With MVS, we obtain for K2ScTlI6 (#146) an electron effective mass m* of 1.59 mₑ.